First-principles data

* Si on Mo's site in free-standing monolayer 2H-MoSe2: rev-vdW-DF2 (remark: a lower bound, as the guest's own compounds aren't counted; not checked against measurements) E_f (q = 0, Mo-rich, μ_Si = μ(diamond-structure Si)) 3.72 eV, E_f (q = 0, Se-rich, μ_Si = μ(diamond-structure Si)) 1.87 eV
* gas-phase dissociative electron attachment e⁻ + nPrSH → CH3CH2CH2S⁻ + H, parent molecule: 1-propanethiol: ωB97M-V//ωB97X-D3(BJ) (remark: not checked against measurements) 0 K thermochemical threshold energy 1.76 eV
* the gas-phase dissociative ionization e⁻ + HfCl4(C2H4) → HfCl4 + C2H4⁺ + 2 e⁻: B2GP-PLYP-D3(BJ)//ωB97X-D3(BJ) (remark: not checked against measurements) 0 K thermochemical threshold energy 10.51 eV
* the gas-phase dissociation Mo(NtBu)(OH)⁻ → Mo(NtBu) + OH⁻: ωB97M-V//ωB97X-D3(BJ) (remark: not checked against measurements; a ground state's spin is unsure) energy of dissociation at 0 K 4.29 eV
* Ti substituted for Cu at the (211) twin boundary of θ-phase CuAl₂, one impurity atom per 0.74 nm²: DFT (r2SCAN) (remark: not checked against measurements; a lower, rearranged form isn't counted) Rice-Wang change in work of separation per solute atom, solute at its most stable site on either fracture surface (negative if embrittling) -0.32 eV, change in ideal work of separation per area, solute in its most stable free-surface site on either side -0.07 J m⁻², surface segregation energy from a substitutional site in bulk CuAl₂, solute at its most stable site on either fracture surface (negative if bound) -1.05 eV
* amorphous InGaZnO4 of low density (5.24 g/cm³), In atom (neighbours O at 2.07, 2.14, 2.16, 2.20, 2.28 and 2.60 Å; nearest metal Ga at 2.88 Å; 3.92 Å from the defect) at an O vacancy (charge +2; the missing O was bonded to 1 In, 1 Ga and 1 Zn; nearest metals Zn at 2.2 Å, Ga at 3.0 Å, Zn at 3.4 Å, In at 3.4 Å and Zn at 3.4 Å): LAK on r2SCAN geometries (remark: such values missed their lab check, which had only other elements; a learned potential made the glass; the structure isn't a minimum in HSE06; includes a lasting rearrangement of the glass; the sign means little, as η is near 1) C_Q(¹¹⁵In) -294 MHz, asymmetry parameter η of the electric field gradient tensor 0.95
* Al [Fm-3m], cleavage through a sheet of Ir on Al sites in the (111) plane, 3.63 Ir per nm² or 1 per 4 primitive cells of the plane, neutral cell, cut between atomic planes 2.30 Å apart: DFT (r2SCAN) traction at a rigid opening displacement of 2.2 Å 2.72 GPa
* clean α-Al₂O₃(0001) slab, F atom (bonded to C, and to Al of the surface; one of 2 alike) of intact adsorbed hexafluoroacetylacetone (enol), adsorbate coverage of 0.73 per nm²: HSE06 ΔSCF on r2SCAN+rVV10 geometries (remark: not checked against measurements; at best metastable, as a reacted form is lower; a bond of the surface opens) F 1s binding energy shift relative to F bonded to C in gas-phase hexafluoroacetylacetone (1.35 Å from its heavy neighbor) -0.72 eV
* Ru(0001), with a quarter layer of O in hcp hollows (2×2), Mo atom (in Cl4Mo; bonded to 4 Cl, and to 3 Ru of the surface) of reacted MoCl5 (split into Cl4Mo (on Ru) and Cl (on Ru)), coverage 0.99 per nm²: r2SCAN on r2SCAN+rVV10 geometries (remark: other products may be lower) Mo Bader charge (ground state) 1.48 e, Bader charge of Mo with the core hole (hole charge included) 1.05 e, Bader electron gain ΔN of the adsorbate in response to core ionization (overestimates the transferred charge) 1.25
* gas-phase ion-pair formation e⁻ + ZrCl3(NEtMe) → ZrCl2(NEtMe)⁺ (rearranged) + Cl⁻ + e⁻: B2GP-PLYP-D3(BJ)//ωB97X-D3(BJ) (remark: not checked against measurements) 0 K thermochemical threshold energy 8.09 eV
* the gas-phase dissociative electron attachment e⁻ + SiH2(OH) → SiH(OH) + H⁻: B2GP-PLYP-D3(BJ)//ωB97X-D3(BJ) (remark: not checked against measurements) 0 K thermochemical threshold energy 1.86 eV
* reaction Rh(EtCp)(chd)* → Rh(cyclo[CH2CHCHCHCHCH])(EtCp)* + H* on Rh(111), chd: 1,3-cyclohexadiene: r2SCAN+rVV10//rev-vdW-DF2 (remark: the same calculation in rev-vdW-DF2 missed its lab check; the slab's lower magnetic state isn't used) ETS − EIS, with the adsorbed reactant as initial state 0.81 eV, ETS relative to the gas-phase reactant -1.10 eV
* polar orthorhombic (Pca21) HfO₂ with In on 6.25% of the cation sites and Ta on 6.25% of the cation sites, fully relaxed, single Hf₂₈In₂Ta₂O₆₄ SQS: hybrid DFT (HSE06) (remark: not checked against measurements) calculated electronic band gap (counting any defect levels) 5.4 eV
* aqueous [CrCl3(H2O)3], octahedral, quartet: ωB97M-V/SMD//B3LYP-D4 with no outer waters energy of the highest occupied molecular orbital -9.750 eV, ε_LUMO (orbital may be diffuse) -0.406 eV, solvation energy from a continuum solvent model -135.2 kJ mol⁻¹, electric dipole moment (μ) 9.68 D
* sinoite (disilicon dinitride oxide), substitutional B impurity at the Si site (B_Si), ground-state structure at each charge state q: hybrid DFT (HSE06) (remark: the supercell may bias an open shell's anisotropy; not checked against measurements) lowest principal value of the force dipole tensor at defect charge q = 0 (positive when it dilates the crystal) -10.1 eV, second-largest principal component of the elastic dipole tensor for charge state 0 (positive if the defect expands the lattice) -7.6 eV, elastic dipole tensor, max. principal value (q = 0, > 0 for expansion) -7.2 eV
* the gas-phase dissociation CoCl2(C2H4) → CoCl(C2H4) + Cl: PBE0-D3(BJ)//ωB97X-D3(BJ) (remark: not checked against measurements) D_0 2.99 eV
* oxygen vacancy in amorphous In–Ga–Zn–O (In:Ga:Zn = 5:1:3): hybrid DFT (HSE06) (remark: a learned potential made the glass; not checked against measurements; the RPA puts such levels lower in energy; leaves out sites that trap nothing; some of its traps are shallow in r2SCAN, and may ionise in a larger cell) σ[ε(+2/0)], site-to-site 0.22 eV, transition energy E(+2/0), standard deviation over sites, after any downhill jump in each charge state 0.25 eV, σ of ε(+2/0) over sites, both charges on the same site 0.23 eV
* gas-phase ion-pair formation e⁻ + TiCl3(OSiMe3) → TiCl2(OSiMe3)⁺ (rearranged) + Cl⁻ + e⁻: B2GP-PLYP-D3(BJ)//ωB97X-D3(BJ) (remark: not checked against measurements) 0 K thermochemical threshold energy 8.02 eV
* gas-phase dissociation IrCp(C2H4)(CO)⁺ → IrCp(CO)⁺ + C2H4: ωB97M-V//ωB97X-D3(BJ) (remark: not checked against measurements) energy of dissociation at 0 K 2.30 eV
* amorphous In-Ga-Zn-O (In:Ga:Zn = 10:1:1), O atom (bonded to 4 In; 2.98 Å from the defect) at an O vacancy (charge +2; the missing O was bonded to 3 In and 1 Zn; nearest metals Zn at 2.1 Å, In at 2.2 Å, In at 2.3 Å, In at 2.3 Å and Ga at 3.4 Å): DFT (r2SCAN) (remark: not checked against measurements; a learned potential made the glass; without the cell's charged background, about 0.2 eV higher per unit of positive charge; with the core hole its sign may differ) O 1s XPS binding energy shift (initial-state approximation) referenced to the mean of all O sites in the defect-free film 0.17 eV, initial-state contribution to the O 1s binding energy shift, referenced to the same atom with no defect present 0.03 eV
* hydrogenated amorphous silicon carbonitride (SiCN:H) with 39% H (modelled as Si36N22C28H54), reaction Si-CH3 + H2O → Si-OH + CH4 of one molecule with one Si-CH3 bond, at one 1.86 Å bond picked for a low transition state, with the attacked Si bonded to 3 N and 1 C, and the leaving C to 3 H and 1 Si at angles of 109°, 112° and 113° to the bond: PBE0-D3(BJ) on r2SCAN+rVV10 geometries (remark: the glass is a bond-switching model) calculated HOMO–LUMO gap at Γ of the initial molecule-free cell 5.49 eV, calculated Eg(Γ) of the cell in the reactant complex 5.52 eV, calculated E_LUMO − E_HOMO at Γ for the TS cell 5.48 eV, calculated zone-center band gap of the reacted supercell 5.49 eV
* amorphous In-Ga-Zn-O (In:Ga:Zn = 1:3:2), Ga atom (bonded to 4 O; 3.63 Å from the defect) at interstitial H (charge +1; as a hydroxyl; nearest metals Ga at 2.3 Å, Zn at 2.4 Å, Ga at 3.3 Å, Zn at 3.3 Å and Zn at 3.4 Å): DFT (r2SCAN) (remark: such values missed their lab check; a learned potential made the glass) nuclear quadrupole coupling constant C_Q of ⁷¹Ga -9.7 MHz, asymmetry parameter η of the electric field gradient tensor 0.64
* *CH₃C(N)NC(CH₂)O → *CH₃C(N)NC(CH)O + *H over Cu(111): r2SCAN+rVV10//rev-vdW-DF2 (remark: not checked against measurements) reaction energy for separately adsorbed reactants and products 0.70 eV
* P-4m2 Si₃Ge doped with 1.5×10²¹ cm⁻³ Ga (12.5% of the Ge sites), ordered alloy, neutral dopants in a periodic supercell, undoped r2SCAN lattice parameters, without SOC: LAK on r2SCAN geometries (remark: not checked against measurements) energy of the VBM above the Fermi level for the undoped host at the same hole concentration, assuming rigid bands 0.422 eV, rigid-band DOS at EF of the host at the same p-type carrier concentration 6e+21 per eV per cm³
* a-SiCN:H with 21 at.% H (modeled as Si₄₆N₃₂C₂₆H₂₈), one H2O molecule, most stable site in a single supercell, center 2.06 Å from the nearest unperturbed host atom, shortest guest–host distance d(H–N) = 1.80 Å: r2SCAN on r2SCAN+rVV10 geometries (remark: not checked against measurements; the glass is a bond-switching model; for the intact gas, which may also react with the glass) incorporation energy relative to the isolated gas species (negative if bound) -0.64 eV
* Mo(110) slab with a single Pd-for-Mo substitution at 4.4 Å depth: rev-vdW-DF2 (remark: this method missed its lab check on pure metals) formation energy of substitutional Pd on the Mo site (referenced to the elemental solids) 0.84 eV
* Cl on S's site beside a vacancy of S across the layer in free-standing monolayer 2H-MoS2: dielectric-dependent range-separated hybrid r2SCAN (remark: such values missed their lab check) (+/0) charge transition level above the VBM 1.07 eV, (+/0) charge transition level below the CBM 1.68 eV, vacuum-aligned ε(+1/0) -5.59 eV, (0/−) charge transition level above the VBM 2.13 eV, (0/−) charge transition level below the CBM 0.62 eV, vacuum-aligned ε(0/-1) -4.52 eV
* gas-phase reaction [GaBr3]2 → 2 GaBr3: a collision-limit estimate on CCSD(T)//PBE0-D3(BJ) (remark: not checked against measurements) log10 of an upper bound on the high-pressure rate constant in s⁻¹ at 200 °C 9.1, log10 of an upper bound on the high-pressure rate constant in s⁻¹ at 300 °C 10.8, log10 of an upper bound on the high-pressure rate constant in s⁻¹ at 400 °C 12.0
* fully strained Si₀.₇₅Ge₀.₂₅(001)-(2×1) on the Si lattice, H-covered, in-plane strain −1.0%, reaction SiH2(g) + H* → SiH3* (insertion in a surface bond) at a surface Si atom, 2.36 nm² surface cell: r2SCAN+rVV10 (remark: one random arrangement of the alloy) bond distance of the new Si-Si bond in the product state 2.33 Å, Si-H bond length of the newly formed bond in the product 1.49 Å
* F⁻ production by DEA to gas-phase SF₅ with SF₄ as the neutral fragment: CCSD(T)//ωB97X-D3(BJ) (remark: not checked against measurements) 0 K thermochemical threshold energy -1.73 eV
* amorphous Si₃N₄ surface with 4.3 NH₂ nm⁻² and 4.3 NH nm⁻², reaction N-H* + Mo(MeCp)(CO)2(NO) → N-Mo(CO)2(NO)* + MeCpH (Mo(MeCp)(CO)2(NO) = dicarbonyl(methylcyclopentadienyl)(nitrosyl)molybdenum) at a full inhibitor layer of acetic acid (bound by AcOH + NH2* → C2H3O2* + NH3; 4.3 per nm²), surface cell area 1.16 nm², p = 10 Pa: transition-state theory on ωB97M-V//r2SCAN+rVV10 (remark: not checked against measurements; its edge-sharing tetrahedra may be unusually reactive; one patch of a glass that a learned potential made; the slab has a lower form; with estimated vibrations) log10 of the net rate per site in s⁻¹ at 150 °C, for this reaction in the absence of competing ones -25.1, log10 of the net rate per site in s⁻¹ at 250 °C, for this reaction in the absence of competing ones -20.7, log10 of the net rate per site in s⁻¹ at 350 °C, for this reaction in the absence of competing ones -17.8
* A15 Mo₃Os [#223], r2SCAN-relaxed structure: DFT (r2SCAN) average Fermi velocity 4.34 ×10⁵ m/s